Simulation summary

gaseous Rh(iPr-amd)(C2H4)⁺, doublet, cation of: (N,N'-diisopropylacetamidinato)(ethylene)rhodium | ωB97X-D3(BJ) | zero-point energy 8.191 eV
gaseous Si(OMe)3(Me-amd)⁻, doublet, anion of: (N,N'-dimethylacetamidinato)trimethoxysilane | ωB97X-D3(BJ) (remark: the ion is at best metastable) | zero-point energy 7.043 eV
gaseous GaCl2(hfac)⁻, doublet, anion of: dichloro(hexafluoroacetylacetonato)gallium | ωB97X-D3(BJ) | zero-point energy 1.862 eV
gaseous MnCp(CO)2(OH2)⁻, doublet, in loosely held pieces, anion of: aquadicarbonyl(cyclopentadienyl)manganese | ωB97X-D3(BJ) | zero-point energy 3.385 eV
gaseous LaH(NMe2)2, name: bis(dimethylamido)hydridolanthanum | ωB97X-D3(BJ) | zero-point energy 4.521 eV
gaseous VCl3(NiPr2)⁺, singlet, cation of: trichloro(diisopropylamido)vanadium | ωB97X-D3(BJ) (remark: the ion is at best metastable) | zero-point energy 5.496 eV